Computed values

am-SiO2 with a surface OH concentration of 4.1 per nm², surface O atom (bonded to Si, and to Mg of the adsorbate; 2.0 Å below the adsorbate-free surface's top heavy atom) beside the adsorbed product of the step O-H* + O-Mg(C5H5)* → (O)2Mg* + CpH (earlier: MgCp2 binds at O-H and loses Cp as CpH), coverage 0.69 per nm²; r2SCAN on r2SCAN+rVV10 geometries (remark: one small patch, and a learned potential made the glass; the surface is metastable, as it has a lower form; the product may have lower forms); ground-state Bader charge of O: -1.58 e; final-state partial charge on O from Bader analysis, including the charge of the core hole: -0.88 e